Simulation summary

## ZrNi3Si8 (C222)
PBE results
density of states within about 0.4 eV of the Fermi level: 0.483 states/eV per atom